1. alpha-cristobalite GeO2 (P41212), Sc substituting for Ge, 1 in 8: DD-r²SCANH calculated electronic gap between occupied and empty levels 4.105 eV, M_tot per cell 1 μ_B, maximum local spin moment 0.464 μ_B
2. rhombohedral NiSc7I12 (R-3): HSE06 calculated electronic gap between occupied and empty levels 1.042 eV, maximum local spin moment 0.694 μ_B
3. FeSi-type RuGe: AM05 calculated electronic gap between occupied and empty levels 0.123 eV
4. orthorhombic V2CaO5 (Pmmn), substitutional selenium on the vanadium site, site fraction 1/8: HSE06 calculated electronic gap between occupied and empty levels 2.666 eV, M_tot per cell 1 μ_B, maximum local spin moment 0.797 μ_B
5. orthorhombic Al2MgO4 (Cmcm), substitutional phosphorus on the magnesium site, 16.7% P-doped: LDA calculated electronic gap between occupied and empty levels 0.435 eV
6. hexagonal SiO2 (P6322), substitutional hydrogen on the oxygen site (site 1 of 2), site fraction 1/24: evGW0@r²SCAN calculated electronic gap between occupied and empty levels 4.692 eV
7. trigonal InSb (P3m1), substitutional nitrogen on the antimony site, site fraction 1/18: HSE06 calculated electronic gap between occupied and empty levels 0.000 eV
8. orthorhombic In7N2PAs4 (Imm2), neutral arsenic vacancy (site 4 of 4), periodic cell with 28 atoms: r2SCAN calculated electronic gap between occupied and empty levels 0.000 eV
9. orthorhombic ordered In0.6Ga0.4P (Imm2), neutral antisite gallium on the phosphorus sublattice (site 1 of 3), periodic cell with 30 atoms: vdW-DF2 calculated electronic gap between occupied and empty levels 0.000 eV
10. orthorhombic FeNa2Se2 (Ibam), neutral sodium vacancy, periodic cell with 30 atoms: r2SCAN (remark: not the ground state) calculated electronic gap between occupied and empty levels 0.226 eV
11. cubic Si3As4 (P-43m), neutral antisite arsenic on the silicon sublattice, periodic cell with 28 atoms: r2SCAN calculated electronic gap between occupied and empty levels 0.000 eV
12. rhombohedral Zn4Cd3Te7 (R3m), substitutional silver on the cadmium site (site 2 of 3), site fraction 1/9: HSE06 calculated electronic gap between occupied and empty levels 0.000 eV
13. trigonal Pb6SSe2Te3 (P3m1), substitutional indium on the lead site (site 1 of 6), site fraction 1/18: r²SCANh calculated electronic gap between occupied and empty levels 0.364 eV, M_tot per cell 1 μ_B, maximum local spin moment 0.254 μ_B
14. open-framework Si (Si24), substitutional beryllium impurity (site 2 of 3), 2.78% Be-doped: HSE06 calculated electronic gap between occupied and empty levels 0.000 eV
15. orthorhombic V2NiO6 (Amm2), substitutional nitrogen on the oxygen site (2-fold site), 16.7% N-doped: HSE06 calculated electronic gap between occupied and empty levels 1.409 eV, M_tot per cell 3 μ_B, maximum local spin moment 1.766 μ_B
16. Si2Se, substitutional bismuth on the selenium site in a sheet, site fraction 1/16: LDA calculated electronic gap between occupied and empty levels 0.000 eV